First-principles data

According to GGA-PBEsol, ZnGeNAs [P3m1] (at 5 GPa) has an atomic volume of 16.0 A^3/atom.

According to GGA-PBE, AuPdSn8 [#21] (+1% isotropic strain within the (001) plane) has an atomic volume of 25.7 A^3/atom.